{"compound": "amorphous indium-zinc oxide (5:1 In:Zn)", "system": "O atom (bonded to 3 In and 1 Zn; 3.41 Å from the defect) at an O vacancy holding two H (charge 0; as two H on metals; the missing O was bonded to 3 In; nearest metals In at 2.0 Å, In at 2.1 Å, In at 2.2 Å, In at 3.3 Å and Zn at 3.3 Å)", "method": "r2SCAN meta-GGA", "remark": "such values missed their lab check; a learned potential made the glass", "quadrupole coupling C_Q of ¹⁷O [MHz]": 2.12, "field-gradient asymmetry η": 0.42}
{"compound": "Aurivillius-phase SrBi2Ta2O9", "space_group": "Cmc21", "system": "Mo dopant on a Ta site", "method": "r2SCAN with HSE06 band edges", "zero phonon line (hole capture at charge 0) [eV]": 2.66, "relaxation energy (hole capture at charge 0) [eV]": 0.84, "mean phonon energy (hole capture at charge 0) [meV]": 84, "lower bound on the Huang Rhys factor (hole capture at charge 0)": 10.0, "classical barrier to nonradiative capture (hole capture at charge 0) [eV]": 0.99, "emission width at 300 K (hole capture at charge 0) [eV]": 0.65}
{"compound": "adsorbate-free GaAs(001)-β2(2×4)", "system": "reaction Sb(CH3)3(g) → Sb(CH3)2* + CH3* (dissociative adsorption) at the two atoms of one dimer (bare As and bare As), the dimer is a top one, 2.55 nm² cell", "method": "HSE06-D3(BJ)//r2SCAN+rVV10", "remark": "r2SCAN+rVV10 missed its lab check on barriers; a higher saddle may lie on the way; the adsorbed state is at another site", "activation barrier (from the adsorbed state) [eV]": 3.34}
{"compound": "hydroxyl-covered β-Ga2O3(010) slab with 5.8 terminal and 5.8 bridging OH per nm² of surface", "system": "surface O atom (bonded to 2 Ga; accepting an H bond from N, accepting an H bond from O; 1.7 Å below the adsorbate-free surface's top heavy atom) beside reacted HfCp(NMe2)3 (turned into C11H25HfN3 (with H2 from the slab, on O)), coverage 0.73 per nm²", "method": "r2SCAN+rVV10", "remark": "other products may be lower", "shortest bond length O-Ga [Å]": 1.81, "longest bond length O-Ga [Å]": 1.84, "hydrogen-bond length from H to its acceptor (accepted from O) [Å]": 1.85, "hydrogen-bond length from H to its acceptor (accepted from N) [Å]": 2.00}
{"compound": "amorphous mixed oxide of indium, gallium and zinc in the atomic proportions 1:4:1", "system": "In atom (neighbours O at 2.12, 2.13, 2.18, 2.19, 2.25 and 2.43 Å; nearest metal Ga at 3.33 Å; 4.85 Å from the defect) at an O vacancy holding one H (charge 0; as H on metal; the missing O was bonded to 3 Ga and 1 Zn; nearest metals Ga at 1.7 Å, Ga at 1.9 Å, Ga at 2.5 Å, Zn at 2.7 Å and Ga at 3.6 Å)", "method": "r2SCAN meta-GGA", "remark": "a learned potential made the glass; it may ionize in a larger cell; this form is never the stable one in HSE06", "net s spin on the atom (in its PAW sphere) [electrons]": 0.008, "net p spin on the atom (in its PAW sphere) [electrons]": 0.003, "net d spin on the atom (in its PAW sphere) [electrons]": 0.001}
{"compound": "alpha-Al2O3", "system": "Y dopant on an Al site complexed with a C dopant on an Al site, charge 0, spin 1/2, about C1 symmetry, nucleus: O with 1 C at 1.38 Å, 2 Al at 1.94 to 2.17 Å and 1 Y at 2.29 Å, 1.38 Å from the atom with the most spin", "method": "PBEsol on HSE06 geometries", "isotropic ¹⁷O hyperfine coupling a [MHz]": -10.9, "axial ¹⁷O hyperfine coupling b (A∥ = a + 2b) [MHz]": -14.5, "quadrupole coupling eQVzz/h of ¹⁷O [MHz]": -8.62, "net spin on the atom (in its Voronoi cell) [electrons]": 0.082}
{"compound": "interstitial Cl in amorphous Ga-Zn oxide (Ga:Zn = 2:1)", "system": "mean over sites, Fermi level at the conduction band minimum, against ½Cl2", "method": "HISS", "remark": "a learned potential made the glass; not checked against measurements", "formation energy (charge -1) [eV]": -1.84}
{"compound": "elementary step Si2Cl6* → SiCl2SiCl3* + Cl* on the Si termination of NbSi2(10-12) at 5.2 nm⁻² Br precoverage", "system": "1.53 nm² cell", "method": "RPBE//rev-vdW-DF2", "remark": "DFT didn't follow the whole path", "energy of the transition state relative to the gas-phase reactant [eV]": 2.07}
{"compound": "Ge(111), with one H on each top Ge atom", "system": "etch step (*Ge)SiBr3 + HBr(g) → *GeH + SiBr4(g) (HBr breaking the last Si-Ge back bond), 1.25 nm² cell", "method": "RPBE//r2SCAN+rVV10", "remark": "not checked against measurements", "adsorption energy before reaction (negative if bound) [eV]": 0.09, "reaction energy (from the separated reactants to the separated products) [eV]": -0.78}
{"compound": "(110) surface of NiAl with 1.1 terrace Br per nm²", "system": "etch step *Ni + *Br → NiBr(g) (the Ni is an adatom, and takes Br from the terrace), 0.92 nm² cell", "method": "rev-vdW-DF2//r2SCAN+rVV10", "remark": "not checked against measurements; another form of the site takes a further ligand with no barrier", "activation barrier [eV]": 0.03, "reverse barrier (from the adsorbed products) [eV]": 0.39}
{"compound": "(110) face of bare niobium", "system": "ordered monolayer of the amine C8H19N (R-NH2 → RNH2*, R = octyl), 4.34 molecules per nm², 1 per cell", "method": "r2SCAN+rVV10 on rev-vdW-DF2 geometries", "remark": "not checked against measurements", "reaction energy per molecule (from the uncoated surface and the gas, negative if favourable) [eV]": -1.56, "work function of the uncoated surface [eV]": 4.68}
{"compound": "fluorine-terminated anatase TiO2(101) with 5.2 terminal and 5.2 bridging F atoms per square nanometre", "system": "C atom (bonded to 3 H and C; C-C 1.48 Å) of intact adsorbed acetylacetone (enol), coverage 0.86 per nm²", "method": "r2SCAN on r2SCAN+rVV10 geometries", "remark": "a bond of the surface opens", "Bader charge of C (ground state) [e]": 0.04, "Bader charge of C (with the core hole, counting its charge) [e]": -1.12, "adsorbate's gain of Bader electrons with the core hole (which overstates the charge transfer)": 0.11}